DFT results

La6WO12 in R-3 by r²SCAN+rVV10 → calculated band gap 3.55 eV
PbCdTeO6 in P-31c by r2SCAN meta-GGA → calculated band gap 0.00 eV